DFT results

Task: estimate the HSE06 on r2SCAN+rVV10 geometries result for monolayer H-MoTe₂ on a monolayer of polar CuGaP₂Se₆ (√3×√3 on 1×1 cells, rotated by 30°, the polar layer strained to fit, the polar layer's dipole towards H-MoTe2, which lies on its side with the Cu) (remark: not checked against measurements; the polarity is only the starting one, as the polar layer doesn't keep both).
Answer: valence band offset (H-MoTe2's edge minus the polar layer's) 0.325 eV, valence band edge of H-MoTe2 relative to the vacuum below the polar layer -5.181 eV, conduction band offset (H-MoTe2's edge minus the polar layer's) 0.260 eV and conduction band edge of H-MoTe2 relative to the vacuum below the polar layer -3.639 eV

Q: What does HSE06 give for a Pt dopant on an In site (PtIn) in wurtzite InN [P6₃mc, #186]?
A: The shortest Pt–N separation, defect charge +3 is 1.94 angstrom, the off-centre displacement of the Pt atom at charge +3 is 0.03 angstrom, the shortest Pt–N separation, defect charge +2 is 1.98 angstrom, the off-centre displacement of the Pt atom at charge +2 is 0.04 angstrom, the shortest Pt–N separation, defect charge +1 is 2.04 angstrom and the off-centre displacement of the Pt atom at charge +1 is 0.04 angstrom.

Q: What does HISS give for oxygen interstitial close to the amorphous Al₂O₃/amorphous InGa₃Zn₂O₈ interface (0.2 Å into the amorphous Al2O3 from interface 1, bonded to 1 Ga + 1 O at charge +1, bonded to 2 Ga + 1 Zn at charge -2, Fermi level at the VBM of amorphous InGa3Zn2O8, against O2 molecules) (remark: one site in one model; not checked against measurements)?
A: The formation energy (q = +1) is -1.71 eV and the formation energy (q = 0) is 0.58 eV.

Task: estimate the r2SCAN+rVV10 result for the reaction Zr(HCOO)2* + 2 F* → ZrF2(HCOO)2(g) at the added Zr atom (originally bonded to 6 F) on β-ZrF4(100) with one added ZrF4 unit (1.54 nm² cell) (remark: not checked against measurements).
Answer: etch product desorption energy 3.36 eV